Computed values

| Crystal | Space group | Method | Remark | Result |
|---|---|---|---|---|
| Ge3AsO4F3 | R3 | DFT-LDA | doubtful: it includes the strain energy of another functional's geometry | formation enthalpy -1.69 eV/atom |
| Ag5Cu3 | No. 107 | EAM (force field) | - | atomic volume 15.5 A^3/atom |